Calculated properties

compound; space group; system; functional; remark; result; observed
Pd5Co3; P4/mmm; +1.5% biaxial strain parallel to (001); DFT-PBEsol; -; strain normal to the (001) plane -1.824 %; -
Ni9Fe2Si; P4/mmm; -; mBEEF; doubtful: it includes the strain energy of another functional's geometry; formation energy -0.24 eV/atom; -
Ag2MgC2O6; P-3; -; DSH; -; calculated smallest direct gap 6.278 eV; -
bismuth germanate (Bi4Ge3O12); I4/mmm; -; SCAN; -; median energy of the optical transitions 6.695 eV; -
Zr2Ta3Cr; R-3m; +2.4% uniaxial strain along [1-100]; PET-OMAD-S (machine-learned potential); -; "energy relative to the unstrained cell 3.205 meV/atom; uniaxial stress, positive in tension 2.505 GPa"; -
CaLaAg; I4mm; -; DFT-HSE06; doubtful: it includes the strain energy of another functional's geometry; formation energy -0.12 eV/atom; -
AlCu2Co2Ni; Imm2; in the unit cell of IrCo2Cu2Al; DFT-HSE06; -; calculated band gap 0.00 eV; -
bismuth oxyfluoride (BiOF); R-3m; -; DFT-r2SCAN; -; calculated smallest direct gap 3.632 eV; BiOF (P4/nmm): band gap 3.6 eV (approximate value)
ordered Nb2W2.5Mo0.5; P4/mmm; -1.6% [100] uniaxial strain; DFT-r2SCAN; -; "density of states within about 0.2 eV of the Fermi level 0.494 states/eV per atom; energy relative to the unstrained cell 4.872 meV/atom; uniaxial stress, positive in tension -5.782 GPa"; -
NiTa3; Pm-3n; -; EAM (force field); -; "shear modulus (Hill average) 39.03 GPa; Young's modulus (Hill average) 107.0 GPa; elastic constant C11 274.8 GPa; elastic constant C12 70.50 GPa; elastic constant C44 17.77 GPa; Poisson's ratio (Hill average) 0.371"; -
C12H10I2ZnN2O4; P-1; -; DD-RSH-CAM; -; calculated band gap 4.00 eV; -
Mo2TaS2Se4; P3m1; -; DFT (LDA); doubtful: it includes the strain energy of another functional's geometry; formation energy -0.88 eV/atom; -
Ce4Pt3AuIn2; Amm2; -; DFT-HSE06; -; calculated band gap 0.00 eV; -
CrCs4GeBr12; R-3m; +1.5% [0001] uniaxial strain; DFT-PBEsol; -; net magnetic moment 0.12 μB/atom; -
TaNbS2Te2; P3m1; -; r2SCAN+rVV10; -; density of states within about 0.4 eV of the Fermi level 0.720 states/eV per atom; -
beta-magnesium molybdate; -; uniaxial ε_[100] = +4.5%, ε_⊥ = 0; DFT-r2SCAN; -; "energy relative to the unstrained cell 11.83 meV/atom; uniaxial stress, positive in tension 6.456 GPa"; -